Calculated properties

When Ir on the Ru site in rhombohedral Ca₂LaO₆Ru (R-3, #148) (1 in 4) is calculated with DFT-r2SCAN, the optical absorption threshold at 10 per micron is 2.254 eV, the reflectance (589 nm) is 22.58 %, the optical constant n at 589 nm is 2.774, the k at 589 nm is 0.299, the optical constant n at 193 nm is 2.257 and the k at 193 nm is 1.043.